Calculated properties

SiC (P3m1); PBE (remark: doubtful: it includes the strain energy of another functional's geometry); energy relative to the P63mc phase: 0.92 meV per atom
wurtzite ZnS (P63mc), started as wurtzite; PET-OMat-S (machine-learned potential); energy relative to the P63mc phase: 1.91 meV per atom